Calculated properties

| crystal | symmetry | system | theory | calculated minimum vertical band gap [eV] |
|---|---|---|---|---|
| cubic LiZrRuBi intermetallic | F-43m, cubic | in the LiZrRuSb lattice | DFT-HSE06 | 2.132 |